Simulation summary

With HSE, we obtain for Be$_{i}$–Fe$_{Ga}$ in hexagonal GaN (charge +1, spin 2, about Cs symmetry, nucleus: Ga with 4 N at 1.88 to 2.02 Å and 1 Be at 2.27 Å, 3.6 Å from the atom with the most spin, mean of 2 alike) (remark: the isotropic part lacks core polarization) a principal value of A(⁶⁹Ga) closest to zero of 5.79 MHz, a gallium-69 hyperfine parameter along the principal axis of second-strongest coupling of 6.40 MHz and a ⁶⁹Ga principal hyperfine coupling constant (largest in magnitude) of 8.06 MHz.
Calculations on H⁺ release from aqueous [Cd(C$_2$HO$_4$)(H$_2$O)$_5$]⁺ with elimination of H$_2$O to form dissolved [Cd(C$_2$O$_4$)(H$_2$O)$_4$] (ligand, in any protonation state: oxalate) with ωB97M-V/SMD//B3LYP-D4 with 12 explicit outer waters (remark: this method missed its lab check; the method's mean absolute error on like measurements is 1.6 log units) yield an acid dissociation exponent at 25 °C of 0.4 and a ΔG° of reaction at 25 °C of 2.3 kJ/mol.
Calculations on a surface Ta atom (bonded to 5 N, and to Cl of the adsorbate; 0.5 Å below the adsorbate-free surface's top heavy atom; one of 4 alike) beside reacted GeCl4 (split into Cl2Ge (on Ta) and 2 × Cl (on Ta)) on adsorbate-free cubic-phase TaN(100) with structural distortion (coverage 0.65 × 10¹⁴ cm⁻²) with r²SCAN ΔSCF on r²SCAN+rVV10 geometries (remark: its lab check passed, but had no case like this; the thin slab distorts; the surface is metastable, as it has a lower form; the slab is probably too thin, so it may be 0.4 eV off; its calibration, in a metal, may not carry over; other products may be lower) yield a Ta 4f7/2 core-level binding energy relative to E$_F$ (calibrated against one experimental peak) of 24.09 eV.
With rev-vdW-DF2, we obtain for the band of the bend of OH bonded to two Hf (the 2nd highest in wavenumber of 4 such; one mode per cell) at the reacting site after the step O-H* + SiCl4 → O-SiCl3* + HCl on hydroxyl-terminated monoclinic HfO$_2$($\bar{1}$11) with 2.3 terminal and 2.3 bridged OH per nm² (simulation cell of 1.3 nm²) (remark: not checked against measurements; the product may have lower forms) a surface-normal component of the infrared intensity per cell of 0.4 km/mol.
With GGA-PBEsol, we obtain for the band of the Al-O stretch of OH bonded to two Al (the higher in wavenumber of 2 such; one mode per cell) at the reacting site after the step O-SiMe3* + TiCl4 → O-TiCl3* + SiMe3Cl (earlier: SiMe3(NMe2) binds at O-H and loses NMe2 as HNMe2) on hydroxylated α-Al2O3(0001), with 15.3 bridging OH per nm² (1.4 nm² cell) (remark: such values missed their lab check in r2SCAN+rVV10; the product may have lower forms; less sure, as it couples to atoms that were held) an ω$_{harm}$ of 687 cm-1.
Calculations on the reaction Co(iPr-amd)2* → Co(CH3CH(CH3)NC(CH2)NCH(CH3)CH3)(iPr-amd)* + H* on Si-terminated CoSi2(111) precovered with 4.0 I per nm² (1.49 nm² cell, iPr-amd: N,N'-diisopropylacetamidinate) with RPBE//rev-vdW-DF2 (remark: may be bound too weakly, as this method favours another spin; it binds differently on the clean surface) yield an E$_{TS}$(covered) − E$_{TS}$(clean), both relative to the gas phase of 1.27 eV.
With r²SCAN-D4/SMD//B3LYP-D4, we obtain for the aqueous oxidation of the Si-Si bond of SiH(SiH3)2-SiH3 (a cluster model of silicon) by HO2⁻ (4 further explicit waters, etchant at 1 mol/L, multistep oxidation) (remark: this method missed its lab check) a ΔG$_{RC}$ relative to isolated reactants (T = 25 °C) of 30.5 kJ/mol, a ΔG‡(TS1) vs. separated reactants (Si–O formation, 25 °C) of 35.3 kJ/mol, a G$_{rel}$ (intermediate, scissile bond intact, 25 °C, zero at separated reactants) of 21.0 kJ/mol, a ΔG‡ of TS2 for Si–O formation with Si–Si cleavage, O–O cleavage and H transfer at 25 °C, measured from the separated reactants of 16.1 kJ/mol and a free energy of the product complex with respect to the isolated reactants at 25 °C of -469.8 kJ/mol.
With LAK on r²SCAN+rVV10 geometries, we obtain for 2H-stacked MoTe$_2$ (P63/mmc) in which hafnium substitutes for 4.17% of the molybdenum atoms (impurity density 5.4×10²⁰ cm⁻³) (bulk, supercell with neutral dopants, fixed undoped r2SCAN+rVV10 lattice, Wyckoff site symmetry mm2, spin-orbit coupling omitted) (remark: not checked against measurements; another form is close in energy, and other methods may prefer it) a majority-spin energy shift due to doping of the lowest-lying state of the split conduction band bottom of -0.281 eV, a fraction of the majority-spin conduction-band-edge spectral weight in the lowest of its split levels of 12 %, an energy change from undoped to doped crystal for the second-lowest majority-spin sublevel of the conduction band minimum of -0.014 eV, a share of spectral weight in the second-lowest sublevel of the split CBM, majority spin of 24 %, a shift upon doping of the third-lowest split CB-edge level, spin-majority of 0.051 eV and a w$_3$ of the split conduction band minimum (majority spin) of 52 %.
Calculations on Si$_{Al}$–Be$_{Al}$ in B3 AlAs (charge 0, Cs symmetry, local vibrational mode: the 2nd highest of 3) with PBEsol at r²SCAN's lattice yield an ω$_{harm}$ (64-site cell, 1 k-point) of 474 cm-1.
With r²SCAN ΔSCF on r²SCAN+rVV10 geometries, we obtain for a C atom (in C7H12NOZr; bonded to 3 H and N; one of 2 alike) of the adsorbed product of the step O-Zr(C5H5)(NMe2)2* + H2O → O-Zr(C5H5)(NMe2)(OH)* + HNMe2 (earlier: ZrCp(NMe2)3 binds at O-H and loses NMe2 as HNMe2) on α-cristobalite SiO$_2$(101) slab with single (Q3) silanols at a coverage of 4.9 nm⁻² (coverage 0.61 × 10¹⁴ cm⁻²) (remark: not checked against measurements; the product may have lower forms) a XPS chemical shift of C 1s relative to carbon bonded to 3 H and N in gaseous cyclopentadienyl tris(dimethylamino)zirconium of 0.26 eV.
With HSE, we obtain for Li$_{Zn}$ in magnesium zinc selenide (MgZnSe$_2$) in P$\bar{4}$m2 (ordered structure, atoms exchanged with the bulk elements) (remark: a lower state may be missing; not checked against measurements) a formation energy (E$_F$ = E$_g$/2) of -0.13 eV, a most stable charge state with the Fermi level at midgap of -1 e and a charge-state -1 formation energy (E$_F$ at the VB maximum) of 1.34 eV.
Calculations on the reaction NiCp2* → Ni(cyclo[CCHCHCHCH])(Cp)* + H* on Ni/Si-terminated NiSi(111) precovered with 3.9 I per nm² (A = 1.54 nm²) with rev-vdW-DF2 (remark: this method missed its lab check on clean surfaces' barriers) yield a barrier height from the adsorbed reactant to the transition state of 1.00 eV and an E$_{TS}$(covered) − E$_{TS}$(clean), both relative to the gas phase of 0.47 eV.